Simulation summary

compound  symmetry  method  remark  result
KCuPdF6  P2  r2SCAN shifted to the HSE06 gap  -  computed absorption edge offset above E_g 0.03 eV; direct-transition absorption onset at α = 10 × 10⁴ cm⁻¹ 3.93 eV; direct optical absorption coefficient α at λ = 589 nm 1.8 per μm; limiting efficiency of a 0.5-micrometre-thick solar cell based on the direct absorption spectrum 12.3 %
CsRuSe2  C2/c  r2SCAN+rVV10  -  magnetic moment per atom 0.0 μ_B/atom
CsTlCaCl6  P312  r2SCAN with spin–orbit coupling  -  spin splitting of the valence band 12 meV; valence-band linear Rashba/Dresselhaus spin-splitting coefficient 0.07 eV Å; conduction band spin-splitting energy 0.00 meV
zincblende indium monophosphide  -  r2SCAN with spin–orbit coupling  -  valence-band spin-orbit splitting Δ_SO 0.093 eV; spin splitting of the valence band 0.00 meV; conduction band spin-splitting energy 0.00 meV
HoNi2B2  C2/c  r²SCAN  -  average Ho Bader charge 1.68 e; average Ni Bader charge -0.31 e; average B Bader charge -0.53 e
C3H5N7O2  Cc  r2SCAN+rVV10 shifted to the HSE06 gap  -  refractive index for 589 nm light polarised at an angle of 28° to the a-axis 1.49; b-axis refractive index at 589 nm 1.90; n (λ = 589 nm, E at 16° to c) 1.96
Te (tellurium)  R-3m  r2SCAN+rVV10  -  Te–Te nearest-neighbor distance 3.17 Å
Sr2SbAs2  P4/mbm  r2SCAN+rVV10  -  ε_2 at 3 eV excluding the intraband (Drude) term 6.5; ε_2 at 5 eV excluding the intraband (Drude) term 7.6
Ag2RhV2S6  P-1  r²SCAN  -  average Ag Bader charge 0.38 e; average Rh Bader charge 0.58 e; average V Bader charge 1.56 e; average S Bader charge -0.74 e
YAg2Zn5  Immm  r²SCAN  -  reflectivity for light of wavelength 450 nm 54 %; reflectivity for light of wavelength 550 nm 66 %; reflectivity for light of wavelength 633 nm 69 %; reflectivity for light of wavelength 650 nm 70 %
MgMn3Se4  Pmn2_1  r2SCAN+rVV10  -  magnetic moment per atom 0.0 μ_B/atom
Ti4BCl6  P-42_1m  HSE06  -  magnitude of the largest Ti magnetic moment within atomic spheres 0.97 μB
Zr3Bi2Te  Cmcm  r²SCAN  -  ε_2 at 3 eV excluding the intraband (Drude) term 15; ε_2 at 5 eV excluding the intraband (Drude) term 13
(H3S)(BF4)  P-1  r2SCAN+rVV10  -  distance between the nearest hydrogen and sulfur atoms 1.36 Å; distance between the nearest boron and fluorine atoms 1.39 Å
Rb2Rh(IO3)6  R-3  r²SCAN  -  Rh-projected spin moment magnitude from a calculation with spin-orbit coupling 0.51 μB
Hf3Mo2Ag  P4/mmm  r²SCAN  -  density of states at the Fermi level 0.82 per eV per atom
Hf2PTe  P6_3/mmc  r²SCAN  -  G 62.8 GPa; elastic modulus 159 GPa; Poisson coefficient 0.27; D_calc 10.3 g/cm^3; K 113 GPa; universal anisotropy factor A_U 0.31
BaAu2GaSi  P4/nmm  r²SCAN  metallic, and in good metals electrons carry most of the heat  K/μ 2.36; longitudinal sound velocity v_L 3.61 km s⁻¹; transverse elastic wave velocity v_t 1.88 km s⁻¹; Debye velocity 2.10 km s⁻¹; T_D 224 K; κ_L,min 0.52 W/(m·K)
InRuF6  C2/m  r2SCAN+rVV10  -  magnitude of the Ru quadrupole coupling constant 182 MHz; highest NQR transition frequency for Ru 54.3 MHz
BaNi6P2  P4/mmm  r²SCAN  -  distance between the nearest nickel and phosphorus atoms 2.18 Å; Ni–Ni nearest-neighbor distance 2.44 Å; distance between the nearest barium and phosphorus atoms 3.37 Å
Ba2ZnAs2  Cmc21  r2SCAN+rVV10  -  elastic modulus c11 91.7 GPa; elastic modulus c12 25.2 GPa; elastic modulus c13 20.4 GPa; elastic modulus c22 47.6 GPa; elastic modulus c23 28.2 GPa; elastic modulus c33 46.0 GPa
BaMg3Zn  P2_1/m  r²SCAN  -  reflectivity for light of wavelength 450 nm 66 %; reflectivity for light of wavelength 550 nm 68 %; reflectivity for light of wavelength 633 nm 69 %; reflectivity for light of wavelength 650 nm 68 %
Y4CoIr  C2/c  r²SCAN  -  density of states at the Fermi level 0.55 per eV per atom
LiThPt2Ga2  P-3m1  r²SCAN  -  average Li Bader charge 0.86 e; average Th Bader charge 2.00 e; average Pt Bader charge -1.72 e; average Ga Bader charge 0.29 e